Simulation summary

With DFT-PBEsol, we obtain for a neutral Rh-on-Sn antisite defect in SnRhLu (P31m, no. 157) (supercell size: 27 atoms, reference: pure elements) an E_form of 1.45 eV.